Computed values

* orthorhombic Pd2AuCd8 (space group Immm): r2SCAN net magnetic moment 0.0 μB per atom
* orthorhombic Eu2Ni2Ir (space group Immm): r2SCAN net magnetic moment 2.7 μB per atom
* rhombohedral antimony(III) iodide (space group R-3): r²SCAN+rVV10 net magnetic moment 0.0 μB per atom
* trigonal Ca2SF2 (space group P-3m1): r2SCAN net magnetic moment 0.0 μB per atom
* θ-copper dialuminide: r2SCAN net magnetic moment 0.0 μB per atom
* tetragonal Sr3Ru2O7 (SRO327) (space group I4/mmm): r2SCAN (remark: the magnetic order is undecided) net magnetic moment 0.3 μB per atom
* tetragonal CdIn2GeAs4 (space group I-42m): r2SCAN net magnetic moment 0.0 μB per atom
* gamma-dinickel orthosilicate: r2SCAN net magnetic moment 0.0 μB per atom